We ran r²SCAN on interstitial Ge in Ti5Si3 (space group P63/mcm) (remark: not checked against measurements; it pushes an atom of Si off its site) and found that its solution energy of Ge relative to bulk Ge is -0.10 eV.

When a Ga–vacancy defect pair (Ga_Zr–V_O) in m-ZrO2 (charge -2, spin 1/2, on the O site with 3 Zr at a mean 2.09 Å, about C1 symmetry, nucleus: Zr with 7 O at 2.05 to 2.28 Å, 3.38 Å from the atom with the most spin) is calculated with PBEsol on HSE06 geometries (remark: not checked against measurements), the quadrupole interaction constant eQV_zz/h for zirconium-91 is -22.8 MHz.

We ran HSE06 on r2SCAN geometries on an O atom (bonded to 1 In, 1 Ga and 2 Zn; 3.43 Å from the defect) at interstitial H (charge +1; as a hydroxyl; nearest metals Ga at 2.4 Å, In at 2.6 Å, Zn at 2.7 Å, Ga at 2.9 Å and Zn at 3.4 Å) in InGaZnO4 (amorphous, low density, 5.24 g/cm³) (remark: such values missed their lab check; a learned potential made the glass) and found that its oxygen-17 quadrupolar coupling C_Q is -3.51 MHz.

We ran r2SCAN+rVV10 on Ru(10-10) slab, initially bare, with Br surface coverage of 2.2 atoms per square nanometre (0.92 nm² surface cell) (remark: its electronic state is in doubt; r2SCAN+rVV10's magnetism here may be an artefact) and found that its q_Br from Bader charge analysis, averaged over added Br with 2 Ru in the first coordination shell is -0.38 e and its mean Br-Ru bond distance for added Br coordinated to 2 Ru is 2.522 Å.